First-principles data

polar orthorhombic Hf₀.₂₅Zr₀.₇₅O₂ (space group 29) with a cation-site Ti fraction of 3.12%, stress-free, one quasi-random Zr24Hf7TiO64 cell, uniform polarization reversal through the tetragonal structure by r2SCAN+rVV10 (remark: this method missed its lab check; real films switch at far lower fields) -> intrinsic coercive field from the path's steepest slope (forward) 11.8 MV/cm, intrinsic coercive field from the path's steepest slope (backward) 11.5 MV/cm
polar orthorhombic (Pca21) Hf₀.₅Zr₀.₅O₂ with Mg on 6.25% of the cation sites and W on 6.25% of the cation sites, stress-free, one quasi-random Hf14Zr14Mg2W2O64 cell, uniform polarization reversal with the polar and spacer layers swapping roles by r²SCAN (remark: the same calculation in r2SCAN+rVV10 missed its lab check; another path to the same state is lower; real films switch at far lower fields) -> intrinsic coercive field from the path's steepest slope (forward) 15.8 MV/cm, intrinsic coercive field from the path's steepest slope (backward) 9.2 MV/cm
noncentrosymmetric orthorhombic Pca2₁ polymorph of ZrO₂, (011) film at -1% biaxial strain, uniform polarization reversal with the polar and spacer layers swapping roles by r2SCAN+rVV10 (remark: this method missed its lab check; real films switch at far lower fields) -> intrinsic coercive field from the path's steepest slope (forward) 10.3 MV/cm, intrinsic coercive field from the path's steepest slope (backward) 10.3 MV/cm
polar orthorhombic (Pca21) Hf0.75Zr0.25O2 with Mg on 3.12% of the cation sites and compensating vacancies on 1.56% of the O sites, stress-free, one quasi-random Hf23Zr8MgO63 cell, uniform polarization reversal through the tetragonal structure by r²SCAN (remark: the same calculation in r2SCAN+rVV10 missed its lab check; real films switch at far lower fields) -> intrinsic coercive field from the path's steepest slope (forward) 14.1 MV/cm, intrinsic coercive field from the path's steepest slope (backward) 12.3 MV/cm
(Ca, Hf)-codoped w-Al₀.₇₅Sc₀.₂₅N with Ca on 4.17% and Hf on 4.17% of cation sites, stress-free, one quasi-random Al32Sc12Hf2Ca2N48 cell, uniform polarization reversal through the layered hexagonal structure by r²SCAN (remark: the same calculation in r2SCAN+rVV10 missed its lab check; real films switch at far lower fields) -> intrinsic coercive field from the path's steepest slope (forward) 15.8 MV/cm, intrinsic coercive field from the path's steepest slope (backward) 13.6 MV/cm
polar orthorhombic (Pca21) ZrO₂ with La on 6.25% of the cation sites and Nb on 6.25% of the cation sites, (001) film at 0% biaxial strain, one quasi-random Zr28La2Nb2O64 cell, uniform polarization reversal through the tetragonal structure by GGA-PBEsol (remark: the same calculation in r2SCAN+rVV10 missed its lab check; real films switch at far lower fields) -> intrinsic coercive field from the path's steepest slope (forward) 7.0 MV/cm, intrinsic coercive field from the path's steepest slope (backward) 6.9 MV/cm
noncentrosymmetric orthorhombic Pca2₁ polymorph of Hf₀.₅Zr₀.₅O₂, (011) film at -1% biaxial strain, one quasi-random Hf16Zr16O64 cell, uniform polarization reversal with the polar and spacer layers swapping roles by GGA-PBEsol (remark: the same calculation in r2SCAN+rVV10 missed its lab check; real films switch at far lower fields) -> intrinsic coercive field from the path's steepest slope (forward) 13.9 MV/cm, intrinsic coercive field from the path's steepest slope (backward) 13.9 MV/cm
polar Pca2₁ HfO₂ containing Gd on 6.25% of cation sites together with compensating O-site vacancies on 1.56% of O sites, (001) film at -1% biaxial strain, one quasi-random Hf30Gd2O63 cell, uniform polarization reversal with oxygen crossing the cation planes, through Pbcm by r2SCAN+rVV10 (remark: this method missed its lab check; real films switch at far lower fields) -> intrinsic coercive field from the path's steepest slope (forward) 19.0 MV/cm, intrinsic coercive field from the path's steepest slope (backward) 18.3 MV/cm
(Ca, Zr)-codoped w-AlN with Ca on 16.7% and Zr on 16.7% of cation sites, (0001) film at +3% biaxial strain, one quasi-random Al32Ca8Zr8N48 cell, uniform polarization reversal through the layered hexagonal structure by GGA-PBEsol (remark: the same calculation in r2SCAN+rVV10 missed its lab check; real films switch at far lower fields) -> intrinsic coercive field from the path's steepest slope (forward) 13.7 MV/cm, intrinsic coercive field from the path's steepest slope (backward) 13.6 MV/cm
polar orthorhombic (Pca21) ZrO2 with La on 6.25% of the cation sites and Ta on 6.25% of the cation sites, (001) film at -2% biaxial strain, one quasi-random Zr28La2Ta2O64 cell, uniform polarization reversal through the tetragonal structure by r2SCAN+rVV10 (remark: this method missed its lab check; real films switch at far lower fields) -> intrinsic coercive field from the path's steepest slope (forward) 8.0 MV/cm, intrinsic coercive field from the path's steepest slope (backward) 8.8 MV/cm
(Zn, Si)-codoped w-AlN with Zn on 16.7% and Si on 16.7% of cation sites, (0001) film at -3% biaxial strain, one quasi-random Al32Zn8Si8N48 cell, uniform polarization reversal through the layered hexagonal structure by LDA (remark: the same calculation in r2SCAN+rVV10 missed its lab check; real films switch at far lower fields) -> intrinsic coercive field from the path's steepest slope (forward) 60.1 MV/cm, intrinsic coercive field from the path's steepest slope (backward) 62.1 MV/cm
polar o-phase ZrO₂ (Pca21, No. 29) with Se at an anion-site fraction of 3.12%, stress-free, Zr32O62Se2 cell, uniform polarization reversal with oxygen crossing the cation planes, through Pbcm by r²SCAN (remark: the same calculation in r2SCAN+rVV10 missed its lab check; real films switch at far lower fields) -> intrinsic coercive field from the path's steepest slope (forward) 10.3 MV/cm, intrinsic coercive field from the path's steepest slope (backward) 10.3 MV/cm
wurtzite AlN with Sr on 12.5% of the cation sites and Ge on 12.5% of the cation sites, stress-free, one quasi-random Al36Sr6Ge6N48 cell, uniform polarization reversal through the layered hexagonal structure by r²SCAN (remark: the same calculation in r2SCAN+rVV10 missed its lab check; real films switch at far lower fields) -> intrinsic coercive field from the path's steepest slope (forward) 43.5 MV/cm, intrinsic coercive field from the path's steepest slope (backward) 39.8 MV/cm
polar orthorhombic (Pca21) ZrO₂ with Ba on 3.12% of the cation sites and W on 3.12% of the cation sites, stress-free, one quasi-random Zr30BaWO64 cell, uniform polarization reversal through the tetragonal structure by r2SCAN+rVV10 (remark: this method missed its lab check; real films switch at far lower fields) -> intrinsic coercive field from the path's steepest slope (forward) 7.1 MV/cm, intrinsic coercive field from the path's steepest slope (backward) 7.5 MV/cm
Be-doped wurtzite ZnO with Be on 25% of cation sites, (0001) film at 0% biaxial strain, one quasi-random Zn36Be12O48 cell, uniform polarization reversal through the layered hexagonal structure by GGA-PBEsol (remark: the same calculation in r2SCAN+rVV10 missed its lab check; real films switch at far lower fields) -> intrinsic coercive field from the path's steepest slope (forward) 29.5 MV/cm, intrinsic coercive field from the path's steepest slope (backward) 31.1 MV/cm
polar orthorhombic (Pca21) ZrO2 with Se on 1.56% of the anion sites, stress-free, Zr32O63Se cell, uniform polarization reversal with the polar and spacer layers swapping roles by r2SCAN+rVV10 (remark: this method missed its lab check; real films switch at far lower fields) -> intrinsic coercive field from the path's steepest slope (forward) 10.2 MV/cm, intrinsic coercive field from the path's steepest slope (backward) 7.0 MV/cm
wurtzite AlN:Mg,Zr (12.5 cation% Mg, 12.5 cation% Zr, dopants filling adjacent basal cation planes sequentially), stress-free, Al36Mg6Zr6N48 cell, uniform polarization reversal through the layered hexagonal structure by r2SCAN+rVV10 (remark: this method missed its lab check; real films switch at far lower fields) -> intrinsic coercive field from the path's steepest slope (forward) 25.9 MV/cm, intrinsic coercive field from the path's steepest slope (backward) 25.9 MV/cm
polar orthorhombic (Pca21) HfO₂ with Ba on 6.25% of the cation sites and Mo on 6.25% of the cation sites, stress-free, one quasi-random Hf28Ba2Mo2O64 cell, uniform polarization reversal with the polar and spacer layers swapping roles by LDA (remark: the same calculation in r2SCAN+rVV10 missed its lab check; real films switch at far lower fields) -> intrinsic coercive field from the path's steepest slope (forward) 7.0 MV/cm, intrinsic coercive field from the path's steepest slope (backward) 11.7 MV/cm
wurtzite AlN doped with Mg on 18.8% of cation sites and charge-compensated by vacancies on 6.25% of the N sites, stress-free, one quasi-random Al39Mg9N45 cell, uniform polarization reversal through the layered hexagonal structure by r²SCAN (remark: the same calculation in r2SCAN+rVV10 missed its lab check; real films switch at far lower fields) -> intrinsic coercive field from the path's steepest slope (forward) 18.6 MV/cm, intrinsic coercive field from the path's steepest slope (backward) 19.4 MV/cm
polar Pca2₁ Hf₀.₅Zr₀.₅O₂ containing Eu on 12.5% of cation sites together with compensating O-site vacancies on 3.12% of O sites, stress-free, one quasi-random Hf14Zr14Eu4O62 cell, uniform polarization reversal with oxygen crossing the cation planes, through Pbcm by r2SCAN+rVV10 (remark: this method missed its lab check; real films switch at far lower fields) -> intrinsic coercive field from the path's steepest slope (forward) 19.9 MV/cm, intrinsic coercive field from the path's steepest slope (backward) 28.9 MV/cm
(Li, Si)-codoped w-AlN with Li on 2.08% and Si on 4.17% of cation sites, stress-free, one quasi-random Al45Si2LiN48 cell, uniform polarization reversal through the layered hexagonal structure by r²SCAN (remark: the same calculation in r2SCAN+rVV10 missed its lab check; real films switch at far lower fields) -> intrinsic coercive field from the path's steepest slope (forward) 31.7 MV/cm, intrinsic coercive field from the path's steepest slope (backward) 32.0 MV/cm
polar orthorhombic ZrO₂ (space group Pca2_1) with 3.12% of the cations replaced by Y and 1.56% of the anions replaced by H, stress-free, one quasi-random Zr31YO63H cell, uniform polarization reversal with the polar and spacer layers swapping roles by GGA-PBEsol (remark: the same calculation in r2SCAN+rVV10 missed its lab check; real films switch at far lower fields) -> intrinsic coercive field from the path's steepest slope (forward) 9.6 MV/cm, intrinsic coercive field from the path's steepest slope (backward) 9.3 MV/cm
polar orthorhombic ZrO₂ (space group Pca2_1) with 3.12% of the cations replaced by Y and 1.56% of the anions replaced by Cl, stress-free, one quasi-random Zr31YO63Cl cell, uniform polarization reversal through the tetragonal structure by GGA-PBEsol (remark: the same calculation in r2SCAN+rVV10 missed its lab check; real films switch at far lower fields) -> intrinsic coercive field from the path's steepest slope (forward) 11.6 MV/cm, intrinsic coercive field from the path's steepest slope (backward) 11.0 MV/cm
polar orthorhombic (Pca21) HfO2 with Y on 6.25% of the cation sites and Ta on 6.25% of the cation sites, (001) film at 0% biaxial strain, one quasi-random Hf28Y2Ta2O64 cell, uniform polarization reversal with oxygen crossing the cation planes, through Pbcm by LDA (remark: the same calculation in r2SCAN+rVV10 missed its lab check; real films switch at far lower fields) -> intrinsic coercive field from the path's steepest slope (forward) 18.8 MV/cm, intrinsic coercive field from the path's steepest slope (backward) 18.8 MV/cm